DFT results

- Ba3Tm2ReO9 (space group No. 164): HSE06 (remark: 4f levels left out) theoretical band gap 1.17 eV
- BaPdCu (space group No. 187): r2SCAN ω_p 4.19 eV, square root of the mean-square Fermi velocity 6.81 ×10⁵ m/s, ρ_0λ product 19.3 ×10⁻¹⁶ Ω m², smallest intraband plasma frequency 2.91 eV, maximum plasma frequency 4.70 eV, figure of merit ρλ along the optimal transport axis 15.0 ×10⁻¹⁶ Ω m²
- Y3Ge2 (space group No. 127): r2SCAN reflectance (λ = 450 nm) 46 %, reflectance (λ = 550 nm) 46 %, reflectance (λ = 633 nm) 44 %, reflectance (λ = 650 nm) 43 %
- Zn2MoO4(SeO3) (space group No. 4): GW (G₀W₀@r²SCAN) theoretical band gap 6.25 eV
- NiAu5Ga4 (space group No. 12): r2SCAN unscreened intraband plasma energy 5.35 eV, minimum unscreened ħω_p over polarizations 4.85 eV, lowest plasmon energy ħω_pl 10.59 eV, plasmonic quality factor −ε_1/ε_2 at 633 nm 0.60, α_s (opaque sample) 30 %, VLT (10 nm film) 23 %
- Ti2MoC3 (space group Pnma): r2SCAN mean imaginary part of the interband dielectric function from 800 to 2500 nm 36
- Sr2PtAu3Ge4 (space group P-4m2): r2SCAN width of the hyperbolic region 0.00 eV, mean imaginary part of the interband dielectric function from 800 to 2500 nm 30
- La4SnPS2 (space group No. 10): r²SCAN+rVV10 imaginary part of the interband dielectric function at 3 eV 7.6, imaginary part of the interband dielectric function at 5 eV 6.5
- CaNi4Ge2 (space group No. 136): r2SCAN 3d-projected local density of states at the Fermi level per eV per calcium atom 0.28, 3d-projected local density of states at the Fermi level per eV per nickel atom 0.67, 4s-projected local density of states at the Fermi level per eV per germanium atom 0.041, 4p-projected local density of states at the Fermi level per eV per germanium atom 0.46
- Ba2Am(BO3)2 (space group C2/m): r2SCAN volume magnetization μ_0M 0.50 T, spin polarization ratio at the Fermi level 95 %
- ordered PdSn0.5Ge0.5 (space group No. 31): r2SCAN N(E_F) with SOC 0.26 per eV per atom
- AgSnAsS4 (space group No. 74): r2SCAN mean Ag Bader volume 22.2 Å^3, mean Sn Bader volume 15.0 Å^3, mean As Bader volume 16.0 Å^3, mean S Bader volume 25.5 Å^3
- PaBr11 (space group P-1): r²SCAN+rVV10 incompressibility 12 GPa
- SrCu2GaF8 (space group No. 2): r2SCAN theoretical band gap 0.00 eV
- Rb2AuH3 (space group No. 15): r2SCAN incompressibility 12 GPa
- Cs2Rb3AtO6 (space group No. 12): r2SCAN average partial charge on cesium by Bader partitioning 0.83 e, average partial charge on rubidium by Bader partitioning 0.84 e, average partial charge on astatine by Bader partitioning 3.21 e, average partial charge on oxygen by Bader partitioning -1.23 e